| Crystal | Symmetry | Method | Remark | Magnetic moment [μB/atom] |
|---|---|---|---|---|
| Au1 F6 Li2 | No. 136 | r2SCAN meta-GGA | - | 0.0 |
| Fe4Pt2CuGa | I4/mmm | r2SCAN meta-GGA | - | 1.5 |
| Np1 Pd2 Sb1 | No. 194 | r²SCAN+rVV10 | the magnetic order is undecided | 1.0 |
| B1 In1 S3 | No. 2 | r²SCAN+rVV10 | - | 0.0 |
| Ni1 O6 Sn1 Zr1 | No. 14 | r²SCAN+U+rVV10 | the magnetic order is undecided | 0.1 |
| Na2 S5 | No. 62 | HSE06 hybrid DFT | - | 0.0 |
| Eu3 Hf3 Sb4 | No. 166 | r2SCAN meta-GGA | the magnetic order is undecided | 0.8 |
| CaY2HfSe6 | C2/m | r2SCAN meta-GGA | - | 0.0 |
| Bi1 La1 O5 Ru1 | No. 44 | r²SCAN+rVV10 | - | 0.0 |
| Bi2SnTe5 | P1 | r²SCAN+rVV10 | - | 0.0 |
| As2 Se3 | No. 12 | r2SCAN meta-GGA | - | 0.0 |
| Al2 Te3 | No. 11 | r²SCAN+rVV10 | - | 0.0 |
| AgCo2O4 | P2/c | HSE06 hybrid DFT | - | 0.0 |
| F8 Nb1 Rh1 | No. 2 | r²SCAN+rVV10 | - | 0.0 |
| Fe1 S3 V1 | No. 161 | r2SCAN meta-GGA | - | 0.0 |
| LaTiVN4 | Pna21 | r2SCAN meta-GGA | - | 0.0 |